thiourea (CH4N2S) (Pnma)
functional: mBJ
hole mass (harmonic mean over directions): 1.789 m_e

zirconium germanate (I4_1/amd)
functional: DFT-HSE06
remark: doubtful
hole mass (harmonic mean over directions): 2.301 m_e

TaRb2SBr5 (I4mm)
functional: DFT-PBEsol
remark: doubtful
hole mass (harmonic mean over directions): 1.199 m_e

CdBa2O3 (I4/mmm), on the lattice of Sr2CdO3
functional: vdW-DF-C09
remark: doubtful
hole mass (harmonic mean over directions): 1.494 m_e